Computed values

Within WC, CuAu-ordered Ga2SbAs is found to have a mixing energy relative to GaSb and GaAs in the F-43m structure of 27.94 meV atom⁻¹.
Ga4SbAs3 (P-43m) was studied in SCAN (remark: doubtful: it includes the strain energy of another functional's geometry), where its mixing energy relative to GaSb and GaAs in the F-43m structure equals 26.25 meV atom⁻¹.